At the LDA level, CdHgS2 (P-4m2) shows a ΔH_mix relative to HgS (F-43m) and CdS (F-43m) of 3.573 meV per atom.